Simulation summary

When (1-ethyl-1,4-cyclohexadiene)(ethylbenzene)ruthenium adsorbed on a full inhibitor layer of pyridine (bound by pyridine → C5H4N* + ½ H2; 4.7 per nm²), less one molecule per cell, on clean Cu(111) surface (in-plane cell area 1.48 nm², pressure of the gas 10 Pa) is calculated with transition-state theory on r2SCAN+rVV10 (remark: not checked against measurements; with estimated vibrations), the log10 of the equilibrium fractional coverage by the intact molecule at 250 °C, ignoring reactions is -7.1.

When the reaction O-H* + InCp → O-In* + CpH (InCp = (cyclopentadienyl)indium) at a full inhibitor layer of aniline (bound by aniline + OH* → C6H6N* + H2O; 4.5 per nm²), less one molecule per cell, on amorphous Al₂O₃ surface with an OH density of 7.2 nm⁻² (in-plane cell area 1.11 nm², pressure of the gas 10 Pa) is calculated with transition-state theory on optB88-vdW//r2SCAN+rVV10 (remark: not checked against measurements; one patch of a glass that a learned potential made; the slab has a lower form; with estimated vibrations), the Arrhenius activation energy referenced to the adsorbed state at 250 °C is 0.78 eV, the log10 of the forward rate constant from the adsorbed state (s⁻¹) at 250 °C is 4.8, the log10 of the reverse rate constant in s⁻¹ at 250 °C is 0.2, the base-10 logarithm of the product desorption rate constant in s⁻¹ at 250 °C is 12.8 and the log10 of the probability of reaction per gas-surface collision at 250 °C is -7.1.

When the reaction MoOCl4 → MoOCl3* + Cl* on non-crystalline SiO₂ with an areal fluorine density of 4.1 atoms nm⁻² (supercell area of 1.45 nm²) is calculated with rev-vdW-DF2//r2SCAN+rVV10 (remark: r2SCAN+rVV10 missed its lab check on barriers; one patch of a glass that a learned potential made; the slab has a lower form), the activation barrier relative to the adsorbed state is 2.65 eV and the ETS − E(separated reactants) is 2.10 eV.

We ran transition-state theory on r2SCAN+rVV10 on the reaction Ru(tmm)(CO)3 → C7H5O3Ru* + H* (by C-H scission; Ru(tmm)(CO)3 = tricarbonyl(trimethylenemethane)ruthenium) at a full inhibitor layer of 1,3-dimethylimidazol-2-ylidene (bound by IMe → C5H7N2* + ½ H2; 3.8 per nm²), less one molecule per cell, on clean Ru(0001) surface (in-plane cell area 1.57 nm², pressure of the gas 10 Pa) (remark: not checked against measurements; assumes that the H is carried off; the top may be a constrained point on the way into the layer; with estimated vibrations) and found that its log10 of the site-normalized net reaction rate in s⁻¹ at 150 °C, with competing channels neglected is 2.3, its log10 of the site-normalized net reaction rate in s⁻¹ at 250 °C, with competing channels neglected is 1.6 and its log10 of the site-normalized net reaction rate in s⁻¹ at 350 °C, with competing channels neglected is 1.2.

When tetrakis(ethylmethylamido)hafnium adsorbed on non-crystalline HfO₂ with an areal fluorine density of 6.7 atoms nm⁻² (supercell area of 1.19 nm²) is calculated with transition-state theory on ωB97M-V//r2SCAN+rVV10 (remark: not checked against measurements; crowded by its periodic images; one patch of a glass that a learned potential made; the slab has a lower form), the kB T² d ln k_des/dT for molecular desorption at 250 °C is 2.85 eV, the log10 of the molecular desorption rate constant in s⁻¹ at 150 °C is -10.5, the log10 of the molecular desorption rate constant in s⁻¹ at 250 °C is -4.0, the log10 of the molecular desorption rate constant in s⁻¹ at 350 °C is 0.4 and the log10 of the molecular desorption rate constant in s⁻¹ at 450 °C is 3.5.

We ran transition-state theory on r2SCAN+rVV10 on the reaction Mo(NMe2)4 → C8H23MoN4* + H* (by C-H scission; Mo(NMe2)4 = tetrakis(dimethylamido)molybdenum) at a full inhibitor layer of aniline (bound by aniline → C6H6N* + ½ H2; 2.7 per nm²), less one molecule per cell, on clean W(110) surface (in-plane cell area 1.48 nm², pressure of the gas 10 Pa) (remark: not checked against measurements; an unconfirmed saddle; its electronic state is in doubt; with estimated vibrations) and found that its Arrhenius activation energy referenced to the adsorbed state at 250 °C is 0.47 eV, its log10 A (s⁻¹), reaction from the adsorbed state, 250 °C is 8.6 and its log10 of the forward rate constant from the adsorbed state (s⁻¹) at 250 °C is 4.1.

We ran ωB97M-V//r2SCAN+rVV10 on bis(ethylcyclopentadienyl)ruthenium adsorbed on a full inhibitor layer of phenol (bound by phenol → C6H5O* + H*; 1.7 per nm²) on amorphous Si3N4 with 4.3 NH2 and 4.3 NH per nm² (1.16 nm² cell) (remark: not checked against measurements; one patch of a glass that a learned potential made; the slab has a lower form) and found that its molecular adsorption energy (negative if bound) is -1.21 eV.

When the reaction Si-H* + HfCl4 → Si-Cl* + HfHCl3 on Si(110) covered by a monolayer of hydrogen (one atom bound to each uppermost Si) (supercell area of 1.25 nm²) is calculated with HSE06-D3(BJ)//r2SCAN+rVV10 (remark: not checked against measurements), the reaction energy with the products still adsorbed, referenced to the separated reactants is 0.51 eV, the reaction energy including product desorption, relative to the separated reactants is 1.10 eV and the gaseous product desorption energy is 0.59 eV.

We ran optB88-vdW//r2SCAN+rVV10 on MoF6 adsorbed on TiN(111) surface with 1 ML of NH at the lattice positions of the next N layer (supercell area of 0.93 nm²) (remark: not checked against measurements; crowded by its periodic images; the adsorbed molecule is an ion) and found that its molecular adsorption energy (negative if bound) is -1.83 eV.

When the reaction O-H* + MoO2Cl2 → O-MoO2Cl* + HCl at a full inhibitor layer of (dimethylamino)trimethylsilane (bound by SiMe3(NMe2) + H* → SiC3H9* + C2H7N; 3.3 per nm²), less one molecule per cell, on Si₀.₅Ge₀.₅(100) with OH on each dimer's Si and H on its Ge, on alternate sides of the row (supercell area of 1.22 nm²) is calculated with optB88-vdW//r2SCAN+rVV10 (remark: not checked against measurements; one random arrangement of the alloy), the ETS − E(separated reactants) is -0.23 eV, the activation barrier relative to the adsorbed state is 0.65 eV, the transition-state destabilization by the inhibitor (positive if raised), inhibited minus uninhibited surface at their respective best sites is 0.07 eV, the reaction energy with the products still adsorbed, referenced to the separated reactants is -0.44 eV and the reaction energy including product desorption, relative to the separated reactants is -0.28 eV.

We ran rev-vdW-DF2//r2SCAN+rVV10 on tetrakis(dimethylamido)hafnium adsorbed on a full inhibitor layer of pyridine (bound by pyridine → C5H4N* + H*; 2.0 per nm²), less one molecule per cell, on amorphous MoO3 with 4.1 OH per nm² (a model of molybdenum's native oxide) (1.46 nm² cell) (remark: not checked against measurements; one patch of a glass that a learned potential made) and found that its molecular adsorption energy (negative if bound) is -1.08 eV.

When the reaction Mo(PhEt)2 → Mo(PhEt)* + PhEt (Mo(PhEt)2 = bis(ethylbenzene)molybdenum) on AlN(0001), with NH2 on three in four of the top Al atoms and NH3 on the rest (1.00 nm² cell) is calculated with r2SCAN+rVV10 (remark: this method missed its lab check on barriers; a higher saddle may lie on the way; a lower path may exist; an unconfirmed saddle; the polar slab has an unscreened field), the activation barrier relative to the adsorbed state is 2.01 eV.

When the reaction [O]* + Mo(CO)6 → [O]Mo(CO)5* + CO at a full inhibitor layer of acetic acid (bound by AcOH → C2H3O* + O* + ½ H2; 3.9 per nm²) on clean Mo(110) surface (in-plane cell area 1.54 nm², pressure of the gas 10 Pa) is calculated with transition-state theory on r2SCAN+rVV10 (remark: not checked against measurements; with estimated vibrations), the Arrhenius activation energy for product desorption into the gas phase at 250 °C is 1.34 eV, the lg(A/s⁻¹), desorption of the gaseous product, T = 250 °C is 19.0 and the base-10 logarithm of the product desorption rate constant in s⁻¹ at 250 °C is 6.1.

We ran transition-state theory on r2SCAN+rVV10 on the reaction C5H13O3Si* + H* → C5H14O3Si at a full inhibitor layer of trimethoxy(propyl)silane (bound by Si(nPr)(OMe)3 + H* → SiC5H13O2* + CH4O; 2.0 per nm²) on amorphous WO3 with 4.1 OH per nm² (a model of tungsten's native oxide) (1.46 nm² cell) (remark: this method missed its lab check on layers' densities and losses; one patch of a glass that a learned potential made; other bonds change too; the reference surface relaxed to a lower form) and found that its log10 of the site-normalized net reaction rate in s⁻¹ at 150 °C, with competing channels neglected is -9.8, its log10 of the site-normalized net reaction rate in s⁻¹ at 250 °C, with competing channels neglected is -5.5, its log10 of the site-normalized net reaction rate in s⁻¹ at 350 °C, with competing channels neglected is -2.6 and its log10 of the site-normalized net reaction rate in s⁻¹ at 450 °C, with competing channels neglected is -0.4.

We ran transition-state theory on ωB97M-V//r2SCAN+rVV10 on the reaction O-H* + HfCl4 → O-HfCl3* + HCl at a full inhibitor layer of aniline (bound by aniline + OH* → C6H6N* + H2O; 3.3 per nm²) on hydroxylated hexagonal La2O3(0001), with 10.0 OH per nm² (1.20 nm² cell, gas at 10 Pa) (remark: not checked against measurements; from a constrained structure, not a true saddle; the slab has a lower form; the surface has many forms, and lower ones may exist; with estimated vibrations) and found that its log10 of the site-normalized net reaction rate in s⁻¹ at 150 °C, with competing channels neglected is -9.1, its log10 of the site-normalized net reaction rate in s⁻¹ at 250 °C, with competing channels neglected is -7.2 and its log10 of the site-normalized net reaction rate in s⁻¹ at 350 °C, with competing channels neglected is -5.9.